[r²SCAN+rVV10] 1,2,4-triazole adsorbed on amorphous SiO2 with 4.1 OH per nm², molecular adsorbate, areal density 0.69 nm⁻² (remark: distant slab atoms move, so it may depend on the cell's size; one small patch, and a learned potential made the glass; the surface is metastable, as it has a lower form): shortest H···N hydrogen-bond distance (surface O-H donor) = 1.81 Å, largest change in nitrogen-hydrogen bond length on adsorption = 0.016 Å, largest change in carbon-nitrogen bond length on adsorption = -0.012 Å, largest change in carbon-hydrogen bond length on adsorption = -0.002 Å
[r²SCAN+rVV10] HCl adsorbed on the β-Si3N4(0001) surface bearing 6.0 F and 6.0 NH groups per nm², molecular adsorbate, areal density 0.67 nm⁻²: shortest H-bond distance r(H···F), adsorbate Cl-H donor = 1.92 Å, largest change in chlorine-hydrogen bond length on adsorption = 0.008 Å
[r²SCAN+rVV10] tBuCOOH adsorbed on hydroxylated α-Al2O3(0001), with 15.3 bridging OH per nm², molecular adsorbate, areal density 0.73 nm⁻²: shortest O-H···O hydrogen bond length, from the adsorbate's H to the acceptor = 1.48 Å, largest change in oxygen-hydrogen bond length on adsorption = 0.076 Å, largest change in carbon-oxygen bond length on adsorption = -0.041 Å